{"formula": "Ga₄AlP₅", "sg": "I4̄m2", "xc": "PET-OMat-S (machine-learned potential)", "formation energy [eV per atom]": -0.46}